According to ωB97M-V//PBE0-D3(BJ), the gas-phase reaction Ni(CO)3(NH3) → Ni(CO)3 + NH3 (remark: this method missed its lab check) has a bond dissociation enthalpy (BDE) at 298 K of 53.3 kJ/mol, a reaction Gibbs energy, ΔrG, at T = 298 K and p = 1 bar of 13 kJ/mol, a reaction Gibbs energy, ΔrG, at T = 500 K and p = 1 bar of -16 kJ/mol and a reaction Gibbs energy, ΔrG, at T = 700 K and p = 1 bar of -44 kJ/mol. At the ωB97M-V//PBE0-D3(BJ) level, the gas-phase reaction ScCp2(OEt) → ScCp2 + OEt (remark: not checked against measurements; unsure, as CCSD(T) disagrees) shows a bond dissociation enthalpy (BDE) at 298 K of 429.6 kJ/mol, a reaction Gibbs energy, ΔrG, at T = 298 K and p = 1 bar of 371 kJ/mol, a reaction Gibbs energy, ΔrG, at T = 500 K and p = 1 bar of 330 kJ/mol and a reaction Gibbs energy, ΔrG, at T = 700 K and p = 1 bar of 290 kJ/mol. According to ωB97M(2)//PBE0-D3(BJ), the gas-phase reaction Nb(O)Me3 → Nb(O)Me2 + Me (remark: not checked against measurements; a structure keeps a stray imaginary mode) has a bond dissociation enthalpy (BDE) at 298 K of 305.5 kJ/mol. According to r2SCAN-D4//PBE0-D3(BJ), the gas-phase reaction SnMe3(acac) → SnMe3 + acac (acac: acetylacetonato) (remark: not checked against measurements) has a bond dissociation enthalpy (BDE) at 298 K of 308.2 kJ/mol. At the CCSD(T)//PBE0-D3(BJ) level, the gas-phase reaction Hf(NMe2)3(OEt) → Hf(NMe2)3 + OEt (remark: not checked against measurements) shows a bond dissociation enthalpy (BDE) at 298 K of 516.6 kJ/mol. At the ωB97M(2)//PBE0-D3(BJ) level, the gas-phase reaction La(OEt)3 → La(OEt)2 + OEt (remark: not checked against measurements) shows a bond dissociation enthalpy (BDE) at 298 K of 440.4 kJ/mol. At the CCSD(T)//PBE0-D3(BJ) level, the gas-phase reaction ZrCl(OMe)3 → ZrCl(OMe)2 + OMe (remark: not checked against measurements) shows a bond dissociation enthalpy (BDE) at 298 K of 478.8 kJ/mol. According to CCSD(T)//PBE0-D3(BJ), the gas-phase reaction Ta(NtBu)F3 → Ta(NtBu)F2 + F has a bond dissociation enthalpy (BDE) at 298 K of 624.4 kJ/mol. According to ωB97M(2)//PBE0-D3(BJ), the gas-phase reaction Ca(OAc)2 → Ca(OAc) + OAc (remark: not checked against measurements) has a bond dissociation enthalpy (BDE) at 298 K of 542.5 kJ/mol. According to r2SCAN-D4//PBE0-D3(BJ), the gas-phase reaction GeH2(PMe3) → GeH2 + PMe3 (remark: not checked against measurements) has a bond dissociation enthalpy (BDE) at 298 K of 164.6 kJ/mol. At the r2SCAN-D4//PBE0-D3(BJ) level, the gas-phase reaction YCp2(OiPr) → YCp2 + OiPr (remark: not checked against measurements) shows a bond dissociation enthalpy (BDE) at 298 K of 466.8 kJ/mol. At the ωB97M-V//PBE0-D3(BJ) level, the gas-phase reaction WF6(NMe3) → WF6 + NMe3 (remark: this method missed its lab check) shows a bond dissociation enthalpy (BDE) at 298 K of 47.3 kJ/mol, a reaction Gibbs energy, ΔrG, at T = 298 K and p = 1 bar of -5 kJ/mol, a reaction Gibbs energy, ΔrG, at T = 500 K and p = 1 bar of -41 kJ/mol and a reaction Gibbs energy, ΔrG, at T = 700 K and p = 1 bar of -76 kJ/mol.